LiPrO2 (P21/c) by r2SCAN with HSE06 band edges (remark: only lower bounds) => depth of the n-type pinning level below EC 0.22 eV
monoclinic CaO₂ (C2/c) by r2SCAN with HSE06 band edges (remark: only lower bounds) => depth of the n-type pinning level below EC 2.72 eV
1T-ZrS₂ (P3̄m1) by r2SCAN+rVV10 with HSE06 band edges => depth of the n-type pinning level below EC -0.90 eV
monoclinic Ga₇BN₈ (Cm) by r2SCAN with HSE06 band edges => depth of the n-type pinning level below EC 0.53 eV
monoclinic PtP₂S₆ (C2) by r2SCAN+rVV10 with HSE06 band edges => depth of the n-type pinning level below EC 0.12 eV
triclinic Ba₃(VO)₂(PO₄)₄ (P1̄) by r2SCAN with HSE06 band edges (remark: only lower bounds) => depth of the n-type pinning level below EC 0.04 eV
triclinic CaHfTi₂O₇ (P1̄) by r2SCAN with HSE06 band edges (remark: only lower bounds) => depth of the n-type pinning level below EC 0.15 eV
thoreaulite (SnTa₂O₆) by r2SCAN with HSE06 band edges => depth of the n-type pinning level below EC 0.85 eV
triclinic BaY₂Si₂O₇F₂ (P1̄) by r2SCAN with HSE06 band edges (remark: only lower bounds) => depth of the n-type pinning level below EC 1.26 eV